Calculated properties

NiPd5V2 in I4/mmm, tetragonal | r2SCAN meta-GGA (remark: doubtful) | lattice constant a: 5.453 Å | lattice constant c: 7.574 Å | density: 10.21 g/cm³ | mean distance to the nearest neighbour: 2.702 Å
Ga2TaSbO8 in Cmmm | r2SCAN meta-GGA | lattice constant a: 6.420 Å | lattice constant b: 6.611 Å | lattice constant c: 6.118 Å | density: 7.292 g/cm³ | mean distance to the nearest neighbour: 1.974 Å
Sb2Se5Sn2 in Cm, monoclinic | r2SCAN meta-GGA | lattice constant a: 13.23 Å | lattice constant b: 5.858 Å | lattice constant c: 9.330 Å | density: 5.625 g/cm³ | mean distance to the nearest neighbour: 2.760 Å | β of the conventional cell: 134.4 °
ordered MgS0.5Te0.5 in P3m1, trigonal | r2SCAN meta-GGA | lattice constant a: 4.286 Å | lattice constant c: 6.975 Å | density: 3.117 g/cm³ | mean distance to the nearest neighbour: 2.537 Å | shortest distance from Mg to another atom: 2.441 Å